First-principles data

Within CCSD(T)//ωB97X-D3(BJ), the gas-phase ion-pair formation e⁻ + ZrOBr2 → ZrOBr⁺ + Br⁻ + e⁻ (remark: not checked against measurements) is found to have an E_th (thermochemical, 0 K) of 8.29 eV.